Relaxed structures from a DFT study of Sn on In's site at the P core of the 30° Shockley partial in InP (F-43m)

They can include metastable forms and reference structures, such as a clean host or a free molecule. Learned potentials proposed many of the starting structures, and made any amorphous part.

The defect in the dipole's cell (In287P288Sn, charge -1), relaxed in r2SCAN:
576
Lattice="22.3452 -20.4671 0.9988 21.172 20.4671 -0.9253 0 0 16.707" pbc="T T T"
P 13.01 9.791 -0.403
In 27.558 7.235 -0.254
P 27.53 9.799 -0.255
In 15.437 10.632 -0.273
In 29.932 10.65 -0.345
P 17.895 6.383 -0.227
P 25.153 6.384 -0.194
In 20.312 7.226 -0.191
P 20.291 9.784 -0.204
In 22.704 10.637 -0.2
P 15.469 13.194 -0.245
P 22.715 13.193 -0.158
In 17.893 14.044 -0.166
In 25.121 14.061 -0.196
In 25.221 3.825 -0.134
P 17.963 16.6 -0.069
P 25.159 16.61 -0.106
In 22.941 0.417 0.023
In 20.387 17.469 -0.043
P 13.342 -0.44 0.079
In 27.997 -2.983 0.235
In 13.497 -2.978 0.253
P 30.53 -7.235 0.393
P 11.102 -3.886 0.448
P 32.974 -3.744 0.371
Sn 11.147 -6.398 0.451
In 32.949 -6.326 0.486
P 8.761 -7.246 0.615
In 6.384 -2.957 0.756
In 35.414 -2.929 0.854
P 6.519 -0.415 0.938
In 4.158 0.443 0.976
P 42.94 -0.441 1.129
In 40.554 0.425 1.184
P 35.615 -0.396 1.286
P 4.425 2.993 1.258
In 6.891 3.789 1.342
P 6.934 6.363 1.44
In 35.927 3.884 1.523
P 35.974 6.438 1.561
In 9.368 7.193 1.618
P 11.881 2.913 1.741
P 33.521 3.129 1.692
In 31.147 7.289 1.704
P 31.127 9.842 1.736
In 11.796 10.669 1.666
P 9.807 -0.589 1.769
In 14.28 3.812 1.848
P 14.245 6.377 1.765
P 28.764 6.392 1.829
P 16.658 9.786 1.825
In 26.315 10.633 1.844
In 28.826 3.828 1.889
P 21.526 6.376 1.904
In 16.665 7.224 1.85
In 23.936 7.225 1.894
P 23.909 9.782 1.885
In 19.077 10.635 1.882
P 19.1 13.194 1.924
P 26.318 13.186 1.875
In 21.516 14.052 1.939
P 31.262 -0.456 1.98
P 19.179 2.976 1.951
P 26.429 2.971 1.957
In 21.591 3.819 1.967
P 21.577 16.609 2.037
In 23.993 17.483 2.006
P 16.898 -0.419 2.137
P 24.177 -0.443 2.106
In 19.306 0.424 2.11
In 26.575 0.415 2.07
In 12.065 0.368 2.164
P 19.527 -17.482 2.305
In 21.939 -16.621 2.263
P 22.009 -14.061 2.344
In 21.998 -6.393 2.337
P 21.929 -3.838 2.256
In 17.074 -2.965 2.276
In 24.343 -2.995 2.267
In 33.505 0.661 2.335
In 17.206 -13.194 2.399
In 24.429 -13.214 2.354
P 24.449 -10.653 2.377
P 17.208 -10.638 2.422
In 19.618 -9.793 2.375
In 26.874 -9.818 2.424
P 26.859 -7.256 2.386
P 19.584 -7.238 2.351
In 14.76 -6.356 2.414
P 14.668 -3.813 2.369
P 29.232 -3.843 2.356
In 31.651 -2.954 2.395
In 12.358 -9.797 2.531
P 12.323 -7.208 2.545
In 29.281 -6.402 2.462
P 31.731 -10.692 2.566
P 34.164 -7.22 2.603
In 9.896 -2.942 2.583
In 7.535 -6.399 2.754
In 36.598 -6.4 2.831
P 7.538 -3.875 2.819
P 36.657 -3.84 2.925
In 39.105 -3.01 3.026
In 7.885 0.393 3.039
P 3.008 -0.426 3.093
In 0.613 0.432 3.164
P 39.362 -0.46 3.253
In 36.974 0.37 3.358
P 8.115 2.938 3.456
P 37.099 2.956 3.574
P 10.585 6.312 3.738
In 34.769 7.289 3.652
In 10.572 3.722 3.757
In 32.379 3.99 3.806
P 32.345 6.521 3.796
In 13 7.209 3.834
P 13.009 9.786 3.775
In 29.92 10.657 3.844
In 27.554 7.236 3.92
P 27.522 9.791 3.923
In 15.433 10.636 3.903
P 15.46 13.201 3.931
P 15.526 2.971 3.969
P 30.036 2.969 3.963
In 17.947 3.817 4.026
In 25.215 3.82 4.037
P 17.89 6.376 3.952
P 25.151 6.378 3.98
In 20.307 7.222 3.987
P 20.29 9.781 3.972
In 22.703 10.636 3.978
P 22.721 13.193 4.018
In 17.886 14.044 4.014
In 25.131 14.057 3.984
In 30.122 0.387 4.106
P 22.814 2.968 4.061
P 17.949 16.602 4.12
P 25.173 16.613 4.081
In 20.374 17.47 4.135
P 27.734 -0.454 4.194
P 20.566 -0.436 4.182
In 15.651 0.423 4.219
In 22.963 0.415 4.177
P 23.138 -17.475 4.346
In 25.567 -16.622 4.349
In 20.709 -2.987 4.331
P 13.229 -0.424 4.348
In 18.319 -16.631 4.402
P 25.636 -14.061 4.445
In 20.803 -13.213 4.436
P 23.21 -7.247 4.433
In 18.366 -6.386 4.431
P 25.567 -3.852 4.374
P 18.304 -3.835 4.353
In 27.985 -2.998 4.418
P 18.393 -14.067 4.474
In 28.068 -13.225 4.514
P 20.817 -10.651 4.462
P 28.095 -10.657 4.526
In 16 -9.79 4.512
In 23.234 -9.805 4.462
P 15.954 -7.238 4.488
In 25.632 -6.409 4.464
P 32.987 -3.732 4.545
In 13.464 -2.962 4.47
P 13.59 -10.625 4.593
In 30.523 -9.804 4.634
P 30.533 -7.228 4.571
In 11.093 -6.331 4.682
In 32.952 -6.317 4.661
P 11.058 -3.773 4.705
P 8.73 -7.262 4.813
In 6.411 -2.993 4.952
In 35.452 -2.972 5.024
P 6.662 -0.441 5.135
In 33.586 0.655 5.132
In 4.252 0.433 5.182
P 42.897 -0.438 5.3
In 40.504 0.427 5.377
P 4.435 2.989 5.44
P 35.827 -0.472 5.487
In 6.88 3.823 5.52
P 6.931 6.386 5.617
In 35.95 3.898 5.672
P 35.976 6.449 5.724
In 9.367 7.2 5.797
In 11.796 10.67 5.842
P 11.834 2.884 5.934
P 33.563 3.107 5.863
P 14.23 6.356 5.947
In 31.138 7.295 5.905
P 31.128 9.837 5.917
In 14.265 3.786 6.032
In 28.814 3.828 6.03
P 28.757 6.388 6.001
In 16.654 7.213 6.027
P 16.651 9.776 5.999
In 26.31 10.626 6.022
P 19.194 2.976 6.123
P 26.419 2.968 6.129
In 21.603 3.821 6.143
P 21.529 6.376 6.079
In 23.939 7.222 6.068
P 23.904 9.777 6.063
In 19.072 10.626 6.058
P 19.098 13.185 6.096
P 26.3 13.177 6.068
In 21.514 14.047 6.114
P 31.465 -0.383 6.183
P 21.57 16.604 6.208
In 23.982 17.481 6.185
P 16.98 -0.435 6.258
P 24.15 -0.45 6.286
In 19.368 0.426 6.256
In 26.538 0.412 6.266
In 21.93 -16.62 6.44
P 21.925 -3.841 6.431
In 17.104 -2.984 6.439
In 24.338 -3 6.444
P 19.515 -17.479 6.482
P 22.005 -14.06 6.521
In 24.425 -13.209 6.531
In 19.613 -9.792 6.55
P 19.576 -7.237 6.522
In 21.991 -6.395 6.512
P 14.717 -3.858 6.511
P 29.257 -3.819 6.53
In 12.095 0.388 6.54
In 17.208 -13.188 6.57
P 17.202 -10.634 6.595
P 24.449 -10.648 6.555
In 26.875 -9.809 6.607
P 26.866 -7.245 6.566
In 14.76 -6.404 6.591
In 29.29 -6.384 6.639
In 31.679 -2.909 6.571
P 31.73 -10.688 6.743
In 12.374 -9.829 6.696
P 12.366 -7.285 6.674
P 34.161 -7.22 6.779
In 7.526 -6.438 6.927
In 9.926 -3.093 6.931
In 36.596 -6.404 7.019
P 7.526 -3.9 7.032
P 36.643 -3.845 7.13
In 39.082 -2.992 7.21
P 2.991 -0.427 7.24
In 0.602 0.435 7.308
In 7.662 0.433 7.341
P 39.298 -0.438 7.458
In 36.91 0.459 7.604
P 8.088 2.958 7.63
P 9.936 -0.631 7.774
P 37.093 3.017 7.761
In 34.765 7.263 7.832
P 10.576 6.313 7.917
In 10.564 3.727 7.965
In 32.361 3.897 7.955
P 32.353 6.451 7.962
In 12.995 7.209 8.014
P 13.006 9.786 7.951
In 29.908 10.647 8.018
P 15.559 2.974 8.139
P 29.996 2.996 8.13
P 17.897 6.387 8.126
In 27.55 7.219 8.099
P 20.287 9.783 8.15
P 27.516 9.774 8.1
In 15.433 10.628 8.081
P 15.466 13.19 8.108
In 30.172 0.448 8.213
P 22.819 2.968 8.241
In 17.969 3.834 8.195
In 25.222 3.819 8.217
P 25.146 6.374 8.158
In 20.314 7.228 8.162
In 22.699 10.632 8.155
P 22.704 13.187 8.199
In 17.89 14.041 8.186
In 25.11 14.046 8.169
P 27.778 -0.439 8.342
P 17.954 16.598 8.282
P 25.138 16.596 8.262
In 20.375 17.468 8.309
P 20.562 -0.434 8.369
In 15.861 0.438 8.361
In 22.958 0.414 8.366
P 23.134 -17.474 8.52
In 25.563 -16.62 8.53
P 18.312 -3.838 8.533
P 25.573 -3.844 8.549
In 20.713 -2.985 8.51
P 13.529 -0.486 8.458
In 18.328 -16.616 8.585
P 25.633 -14.06 8.619
In 20.801 -13.205 8.614
P 20.815 -10.644 8.638
In 23.232 -9.799 8.639
P 23.208 -7.241 8.609
In 18.37 -6.391 8.613
In 25.632 -6.402 8.64
In 13.551 -3.037 8.623
In 27.993 -2.985 8.588
P 18.39 -14.053 8.653
In 28.067 -13.233 8.705
P 28.093 -10.663 8.708
In 15.991 -9.802 8.693
P 15.966 -7.25 8.675
P 30.529 -7.231 8.748
P 32.973 -3.742 8.724
P 13.586 -10.653 8.778
In 30.52 -9.807 8.812
In 11.181 -6.564 8.821
In 32.949 -6.324 8.839
P 11.233 -4.058 8.845
P 8.744 -7.283 8.986
In 6.36 -2.988 9.14
In 35.414 -2.927 9.205
P 6.429 -0.442 9.367
In 4.087 0.452 9.395
P 42.921 -0.441 9.461
In 40.539 0.428 9.524
P 35.615 -0.393 9.635
P 4.412 2.996 9.628
In 6.878 3.792 9.73
P 6.928 6.363 9.806
In 35.924 3.889 9.877
P 35.966 6.443 9.918
P 9.993 -0.651 10.026
P 33.519 3.127 10.045
In 9.363 7.194 9.983
In 11.794 10.668 10.02
P 11.9 2.909 10.087
P 14.248 6.378 10.119
In 31.143 7.277 10.056
P 31.133 9.821 10.083
In 14.305 3.816 10.201
In 28.824 3.82 10.243
P 28.76 6.38 10.182
In 16.669 7.226 10.205
In 23.941 7.227 10.247
P 16.656 9.786 10.179
P 23.909 9.783 10.239
In 19.075 10.633 10.238
In 26.315 10.635 10.193
P 26.317 13.187 10.238
P 31.26 -0.455 10.335
P 19.198 2.98 10.301
P 26.426 2.966 10.311
In 21.605 3.826 10.318
P 21.532 6.381 10.256
P 19.093 13.19 10.279
In 21.508 14.046 10.298
In 26.574 0.411 10.426
P 21.553 16.601 10.392
In 23.963 17.474 10.37
P 17.008 -0.432 10.481
P 24.175 -0.444 10.463
In 12.271 0.388 10.482
In 19.387 0.431 10.46
In 21.932 -16.617 10.617
P 21.928 -3.837 10.612
In 17.125 -2.982 10.624
In 24.342 -2.996 10.622
P 19.521 -17.479 10.657
P 22.003 -14.057 10.696
In 24.424 -13.211 10.709
P 24.444 -10.65 10.731
In 19.61 -9.792 10.73
P 26.855 -7.255 10.743
P 19.577 -7.236 10.708
In 21.992 -6.392 10.692
P 14.744 -3.866 10.715
P 29.229 -3.842 10.711
In 31.65 -2.954 10.749
In 33.504 0.659 10.688
In 17.2 -13.192 10.754
P 17.198 -10.636 10.779
In 26.87 -9.817 10.787
In 14.768 -6.412 10.775
In 29.277 -6.401 10.817
P 31.728 -10.692 10.92
In 12.385 -9.861 10.895
P 12.39 -7.327 10.917
In 9.993 -3.108 10.856
P 34.162 -7.221 10.955
In 7.541 -6.409 11.081
In 36.596 -6.4 11.184
P 7.573 -3.87 11.177
P 36.653 -3.84 11.277
In 39.1 -3.009 11.379
In 7.873 0.338 11.398
P 2.907 -0.437 11.457
In 0.54 0.44 11.516
P 39.358 -0.459 11.601
In 36.97 0.372 11.709
P 8.159 2.89 11.794
P 37.094 2.959 11.928
In 34.772 7.277 12.027
In 10.612 3.708 12.134
P 10.59 6.302 12.086
P 32.345 6.515 12.15
P 13.008 9.787 12.127
In 32.378 3.985 12.161
In 13.001 7.21 12.189
In 29.918 10.651 12.176
P 15.555 2.979 12.318
P 30.034 2.967 12.32
P 17.9 6.385 12.304
P 25.151 6.378 12.334
In 20.316 7.228 12.34
In 27.554 7.232 12.271
P 20.293 9.785 12.326
P 27.522 9.787 12.273
In 15.432 10.637 12.258
In 22.705 10.637 12.332
P 15.456 13.201 12.285
In 25.13 14.057 12.341
P 22.816 2.97 12.418
In 17.967 3.829 12.374
In 25.216 3.821 12.392
P 22.721 13.192 12.375
In 17.881 14.043 12.369
P 25.172 16.607 12.425
In 15.763 0.431 12.531
In 22.972 0.418 12.543
In 30.12 0.385 12.463
P 17.94 16.601 12.474
In 20.361 17.469 12.493
P 27.73 -0.454 12.552
P 13.392 -0.445 12.615
P 20.578 -0.433 12.562
P 23.123 -17.471 12.702
In 25.555 -16.615 12.719
P 18.317 -3.835 12.725
P 25.563 -3.85 12.732
In 20.719 -2.984 12.695
In 18.314 -16.628 12.756
P 18.388 -14.064 12.829
P 25.63 -14.055 12.8
In 20.799 -13.209 12.791
P 20.813 -10.648 12.816
In 23.23 -9.802 12.816
P 23.207 -7.244 12.788
In 18.371 -6.387 12.8
In 25.629 -6.406 12.819
In 13.509 -2.993 12.769
In 27.982 -2.997 12.774
In 28.069 -13.24 12.89
P 28.096 -10.668 12.885
In 16.001 -9.795 12.881
P 15.962 -7.244 12.872
P 30.532 -7.23 12.924
P 32.986 -3.733 12.898
P 13.595 -10.641 12.987
In 30.521 -9.807 12.99
In 11.14 -6.43 12.959
In 32.951 -6.318 13.015
P 11.149 -3.907 12.969
P 8.745 -7.271 13.148
In 6.397 -2.946 13.288
In 35.452 -2.972 13.378
P 6.552 -0.413 13.476
In 4.182 0.429 13.512
In 33.588 0.652 13.487
P 42.868 -0.439 13.666
In 40.482 0.427 13.737
P 35.832 -0.472 13.843
P 4.434 2.983 13.79
In 6.912 3.739 13.888
In 35.951 3.893 14.034
P 6.942 6.328 13.971
P 35.98 6.444 14.097
In 9.368 7.184 14.149
P 9.81 -0.593 14.199
P 33.563 3.105 14.219
In 11.793 10.667 14.195
P 11.891 2.904 14.276
P 14.247 6.375 14.296
In 31.139 7.29 14.256
P 31.125 9.838 14.261
In 14.289 3.808 14.38
In 28.813 3.83 14.386
P 21.533 6.38 14.434
P 28.757 6.392 14.356
In 16.666 7.225 14.38
In 23.943 7.227 14.423
P 16.657 9.786 14.353
P 23.913 9.784 14.417
In 19.077 10.632 14.412
In 26.319 10.635 14.369
P 26.328 13.187 14.42
P 31.466 -0.384 14.537
P 19.193 2.98 14.481
P 26.418 2.97 14.486
In 21.603 3.824 14.498
P 19.099 13.189 14.45
In 21.514 14.049 14.467
In 23.983 17.482 14.526
P 16.962 -0.424 14.643
In 19.355 0.429 14.63
In 26.537 0.415 14.626
P 21.571 16.604 14.559
P 24.148 -0.446 14.655
In 12.069 0.351 14.676
P 19.508 -17.48 14.835
In 21.921 -16.617 14.796
P 21.924 -3.838 14.799
In 17.1 -2.972 14.799
In 24.337 -2.996 14.805
P 22.002 -14.057 14.873
In 17.211 -13.19 14.932
In 24.422 -13.206 14.887
P 24.448 -10.645 14.907
In 19.617 -9.791 14.911
P 19.581 -7.235 14.889
P 26.867 -7.245 14.918
In 21.995 -6.392 14.872
P 14.703 -3.832 14.877
P 29.258 -3.82 14.884
In 31.68 -2.91 14.926
P 17.207 -10.634 14.962
In 26.876 -9.81 14.961
In 14.773 -6.371 14.963
In 29.291 -6.385 14.992
In 9.923 -2.956 15.037
P 31.73 -10.7 15.094
In 12.368 -9.836 15.082
P 12.348 -7.262 15.083
P 34.16 -7.223 15.132
In 7.542 -6.386 15.229
In 36.594 -6.405 15.374
P 7.554 -3.864 15.352
P 36.643 -3.846 15.485
In 39.082 -2.994 15.569
P 2.959 -0.429 15.588
In 7.97 0.324 15.659
In 0.584 0.438 15.667
P 39.301 -0.442 15.827
In 36.912 0.452 15.964
P 8.147 2.902 15.999
P 37.096 3.009 16.118
In 34.765 7.271 16.198
In 10.591 3.724 16.302
In 32.364 3.902 16.31
P 10.591 6.315 16.264
P 32.354 6.458 16.317
In 13.002 7.215 16.363
P 15.542 2.973 16.496
P 29.998 3.001 16.484
In 30.176 0.451 16.566
P 22.816 2.972 16.598
In 17.953 3.825 16.551
P 20.539 -0.43 16.745
P 27.783 -0.437 16.697
In 15.72 0.422 16.707
P 23.134 -17.472 16.869
In 18.329 -16.62 16.942
In 25.567 -16.619 16.875
P 18.291 -3.826 16.904
P 25.577 -3.843 16.904
In 20.7 -2.981 16.873
P 18.396 -14.058 17.009
P 25.636 -14.058 16.969
In 20.806 -13.207 16.97
In 28.076 -13.245 17.042
P 20.822 -10.647 16.994
In 23.238 -9.8 16.994
P 15.961 -7.234 17.043
P 23.216 -7.242 16.964
In 18.372 -6.379 16.975
In 25.637 -6.401 16.993
P 28.097 -10.672 17.054
In 15.998 -9.791 17.054
P 13.588 -10.634 17.157
In 30.522 -9.812 17.162
